Simulation summary

* Ge(110)-H surface, neutral N atom on Ge's site, 1.36 nm² cell: RPBE//r2SCAN+rVV10 (remark: r2SCAN+rVV10 missed its lab check) total-energy difference E_surface layer − E_6th layer -1.32 eV, ΔE_seg from layer 6 to layer 2, negative when the atom prefers layer 2 -0.25 eV, E_seg(6→3), negative = favourable -0.02 eV, E_seg(6→4), negative = favourable -0.02 eV, E_seg(6→1) with the top-site H removed as ½ H2, negative if favourable -1.58 eV
* Ge(110)-Cl surface, neutral Se atom on Ge's site, 1.36 nm² cell: RPBE//r2SCAN+rVV10 (remark: r2SCAN+rVV10 missed its lab check; includes the strain of a crowded layer) total-energy difference E_surface layer − E_6th layer -1.01 eV, E_seg(6→4), negative = favourable -0.17 eV, E_seg(6→1) with the top-site Cl removed as ½ Cl2, negative if favourable -0.89 eV
* clean (110) face of GaP, neutral O atom on P's site, 1.25 nm² cell: HSE06-D3(BJ)//r2SCAN+rVV10 (remark: r2SCAN+rVV10 missed its lab check) total-energy difference E_surface layer − E_6th layer -1.35 eV, ΔE_seg from layer 6 to layer 2, negative when the atom prefers layer 2 -0.39 eV
* clean (110) face of GaAs, neutral Cd atom on Ga's site, 1.35 nm² cell: r2SCAN+rVV10 (remark: this method missed its lab check) total-energy difference E_surface layer − E_6th layer -0.43 eV, ΔE_seg from layer 6 to layer 2, negative when the atom prefers layer 2 -0.23 eV, E_seg(6→3), negative = favourable -0.06 eV, E_seg(6→4), negative = favourable -0.01 eV